DFT results

TiI4 adsorbed on Al-terminated γ-TiAl(110) precovered with 3.7 CH3CH(CH2)CH3 per nm², 1.37 nm² cell / RPBE//rev-vdW-DF2 (remark: the same calculation in rev-vdW-DF2 missed its lab check on clean surfaces; the surface itself rearranges; an adsorbed state may be short-lived; may include the slab's own magnetism; may include a further rebuilding of the surface; it binds differently on the clean surface) / adsorption energy difference from the bare surface (positive if weaker) 1.27 eV
Al-doped MgZnO2 (Pmc2₁) with 3.12% of the Mg sites replaced by Al (6.6×10²⁰ cm⁻³), ordered alloy, periodic array of neutral dopants, at the undoped r2SCAN lattice, no spin-orbit coupling / LAK on r2SCAN geometries (remark: not checked against measurements) / ΔE on doping of the lowest split VBM level -0.051 eV / spectral weight of the lowest VBM-derived level 29 % / doping-induced shift of the second-lowest sublevel of the split valence band edge 0.017 eV / spectral weight w of the second-lowest-lying state split from the VB edge 62 %
wurtzite GaN, phosphorus atom occupying a nitrogen lattice site neighboring a lithium atom occupying a gallium lattice site (P_N–Li_Ga), charge +1, spin 1/2, about C1 symmetry, nucleus: Ga with 3 N at 1.88 to 1.90 Å, 2.94 Å from the atom with the most spin / PBEsol on HSE06 geometries (remark: this charge is never the stable one; the isotropic part lacks core polarization) / isotropic hyperfine parameter a(⁶⁹Ga) 25.0 MHz / b(⁶⁹Ga) (axial hf term, A∥ = a + 2b) 8.75 MHz
BH3(ads) on B-precovered Ir(111) with an B areal density of 21.3 × 10^14 cm⁻², 1.03 nm² cell / r2SCAN+rVV10//rev-vdW-DF2 (remark: the same calculation in rev-vdW-DF2 missed its lab check on clean surfaces; the surface itself rearranges; the layer rearranges into a higher form than its reference, and a lower one may exist; the search may have missed a lower arrangement of the layer) / adsorption energy difference from the bare surface (positive if weaker) 0.66 eV
aminated (001) surface of monoclinic HfO2 with 3.8 bridging NH2 and 3.8 bridging OH groups per nm², O atom (bonded to Mo; accepting an H bond from N; one of 2 alike) of intact adsorbed MoO2Cl2, coverage 0.95 per nm² / r2SCAN ΔSCF on r2SCAN+rVV10 geometries (remark: not checked against measurements; the surface is metastable, as it has a lower form) / O 1s core-level shift (CLS) from the line of O bound to Mo in gas-phase MoO2Cl2 -3.08 eV / initial-state contribution to the oxygen 1s chemical shift from oxygen bonded to molybdenum in MoO2Cl2 vapour -1.58 eV / O 1s core-level shift minus its initial-state part, relative to O bonded to Mo in gas-phase MoO2Cl2 -1.50 eV
MgF2 bulk phase (space group P42/mnm), etch reaction MgF2(s) + 2 HI(g) → MgI2(g) + 2 HF(g) / r2SCAN+rVV10 / overall reaction energy per atom removed 3.81 eV
amorphous HfO2 on single-layer MoS2, Mo atom (bonded to 5 S at 2.36 to 2.39 Å; 2.4 Å from the defect's centre; 3.0 Å into the monolayer MoS2 from the other interface) at an S vacancy (charge 0; 1.5 Å into the monolayer MoS2 from the interface) in a stack / r2SCAN ΔSCF on HSE06+D3(BJ) geometries (remark: atoms' shifts narrowly missed their lab check; one small model of the interface) / Mo 3d core-level shift relative to the same atom in the defect-free structure -0.15 eV
amorphous oxide of In and Ga in the atomic ratio 2:1, O atom (of a hydroxyl; neighbours In at 2.24 Å (which has 5 O), In at 2.29 Å (6 O), In at 2.37 Å (6 O); H at 0.982 Å; 0.98 Å from the defect) at interstitial H (charge -1; as a hydroxyl; nearest metals In at 2.4 Å, In at 2.5 Å, In at 2.5 Å, In at 2.9 Å and Ga at 3.2 Å) / LAK ΔSCF on r2SCAN geometries (remark: a learned potential made the glass; it may ionize in a larger cell; metals trap two of the electrons, and in HSE06 such forms are almost never as stable as charge +1; includes a lasting rearrangement of the glass; without the cell's charged background, about 0.2 eV higher per unit of positive charge) / core-electron binding energy shift ΔCEBE of O 1s from the O mean in the defect-free film 0.67 eV